First-principles data

When zirconium gallium iron nitride (Zr₆Ga₂FeN₃) (C2/m) is calculated with MACE-MPA-0 (machine-learned potential), the volume is 15.9 Å³ per atom.